Simulation summary

1. Na1 O6 Se2 Y1 [#33]: DFT-r2SCAN electron effective mass along a 2.8 m_0, conduction-band effective mass along b 3.1 m_0, electron effective mass along [001] 3.3 m_0
2. thallium tetrathiophosphate [#62]: r2SCAN+rVV10 electron effective mass along a 0.86 m_0, electron effective mass along [001] 1.6 m_0, conduction-band effective mass along b 2.4 m_0
3. Ca1 Cd1 O2 [#123]: DFT-r2SCAN in-plane (ab) electron effective mass 0.22 m_0, electron effective mass along [001] 0.21 m_0
4. Ba2 Cl6 Mn1 [#14]: r2SCAN+U+rVV10 conduction-band effective mass along b 1.6 m_0, effective mass of electrons at an angle of 5° to the crystallographic a axis 3.0 m_0, electron mass 5° off the ab-plane normal 5.9 m_0
5. Br7 In3 S1 [#156]: r2SCAN+rVV10 in-plane (ab) electron effective mass 0.29 m_0, electron effective mass along [001] 0.40 m_0
6. Cu4 K2 S9 Sc4 [#12]: DFT-r2SCAN conduction-band effective mass along b 0.42 m_0, electron effective mass along a 2.6 m_0
7. F1 O3 P1 Zn1 [#2]: DFT-r2SCAN effective mass of electrons at an angle of 4° to the crystallographic a axis 0.47 m_0, electron effective mass at 13° from the normal to the ac plane 0.53 m_0, electron effective mass in a direction tilted 21 degrees from the c axis 0.65 m_0
8. C₁₂H₁₇BrO₂ [#2]: r2SCAN+rVV10 effective electron mass at 20° to the [1−1−1] direction 9.4 m_0, effective electron mass at 12° to the [1−11] direction 20 m_0
9. Rb3Sm2TbTe6 [C2/m]: r2SCAN+rVV10 electron effective mass along a 0.42 m_0, conduction-band effective mass along b 0.42 m_0, effective electron mass along c* 0.72 m_0
10. C₁₁H₁₄Ag₂I₃NS₂ [#2]: r2SCAN+rVV10 conduction-band effective mass at 5° to the b direction 3.6 m_0, effective electron mass at 11° to the [10−1] direction 27 m_0
11. C₆H₄Cl₈N₂P₄ [#14]: r2SCAN+rVV10 conduction-band effective mass along b 1.4 m_0, effective mass of electrons at an angle of 3° to the crystallographic a axis 1.4 m_0, electron mass 3° off the ab-plane normal 3.8 m_0
12. SnGeO4 [I41md]: DFT-r2SCAN in-plane (ab) electron effective mass 0.26 m_0, electron effective mass along [001] 0.21 m_0